With r2SCAN, we obtain for Zn₂PF (space group No. 187) a volume per atom of 16.7 A^3/atom.
With PBE, we obtain for MgZn3O4 (space group Cm) (+3% uniaxial strain along [001]) a volume per atom of 12.4 A^3/atom.
With PBEsol, we obtain for InGaAsSb (space group No. 31) a volume per atom of 28.2 A^3/atom.
With PBE, we obtain for SnGe (space group No. 156) a volume per atom of 24.1 A^3/atom.